Crystal & Space group & System & measured & Functional & Remark & Result \\
\hline
Sn$_2$Mo$_2$SSe$_7$ & P3m1 & using the Ti$_2$Mo$_2$SSe$_7$ cell parameters & - & HISS & - & calculated band gap 0.00 eV \\
KRb3Zn2Se4 & Cm & - & - & r2SCAN+D3(BJ) & - & energy of mixing from K2ZnSe2 and Rb2ZnSe2 in the Ibam structure 3.171 meV/atom \\
Sr$_2$ScNbO$_6$ & Fm$\bar{3}$m & using the Ba$_2$ScNbO$_6$ cell parameters & - & N12 & without LO-TO splitting & top optical phonon 797 cm⁻¹ \\
AlGa$_2$P$_2$Sb & Cm & +2% isotropic strain within the (100) plane & - & GGA-PBEsol & - & energy relative to the unstrained cell 8.402 meV/atom; mean in-plane stress, positive in tension 2.911 GPa \\
NbGa & Cmcm & -1.5% isotropic strain within the (010) plane & - & r2SCAN meta-GGA & - & volume 16.2 Å³ per atom \\
BaBi$_2$O$_4$ & C2/m & P = 4.5 GPa & - & HSE06+D3(BJ) & - & volume 16.6 Å³ per atom \\
MnRuNiAl & F$\bar{4}$3m & +2.25% axial strain along [001] at fixed cross-section & - & GGA-PBEsol & without LO-TO splitting & top optical phonon 318 cm⁻¹ \\
CoPtF6 & R-3 & at 3 GPa & - & r2SCAN+rVV10 & - & largest spin moment on one atom 2.679 μB \\
NbMo2Se2Te4 & P3m1 & -3% biaxial strain in the (0001) plane & - & HSE06 hybrid DFT & - & density of states within about 0.2 eV of the Fermi level 0.415 states/eV per atom \\
rock-salt NaCl & Fm-3m & +2.4% biaxial strain in the (110) plane & unstrained NaCl (NaCl structure, Fm-3m): band gap = 8.6 eV & QSGW & - & calculated band gap 9.19 eV \\
Mg$_3$GeTe$_4$ & I$\bar{4}$2m & - & - & WC & - & hole mass (harmonic mean over directions) 0.622 m_e \\
RbKSb2S4 & C2 & - & - & PET-OMat-S+D3(BJ) (machine-learned potential) & - & lowest optical phonon at the zone centre (negative if imaginary) 43.66 cm⁻¹ \\
Rb$_3$RhH$_6$ & Fm$\bar{3}$m & -2.4% axial strain along [110] at fixed cross-section & - & r2SCAN meta-GGA & - & calculated band gap 3.46 eV \\
GaAl$_2$BN$_4$ & I$\bar{4}$2m & under biaxial strain of -3% in the (001) plane, other dimensions fixed & - & vdW-DF2 & - & energy relative to the unstrained cell 27.97 meV/atom; mean in-plane stress, positive in tension -15.85 GPa \\
TiAl3 & Pmmm & on the lattice of NiAl3 & unstrained TiAl3 (phase not stated): band gap = 0 eV (metallic, no gap) & rev-vdW-DF2 & - & calculated band gap 0.00 eV \\
Ca$_2$ZrTiN$_4$ & P4mm & - & - & DFT-LDA & - & hole mass (harmonic mean over directions) 0.477 m_e \\